Simulation summary

When the (100) surface of Ge1 Mg6 O8 (No. 225) is calculated with r²SCAN (remark: on (100), N next to Mg, H to Mg and O), the dissociation barrier of adsorbed NH₃ with the functional used in this calculation is 0.16 eV and the energy of the NH₃ splitting transition state in the functional used for this attempt is -1.44 eV.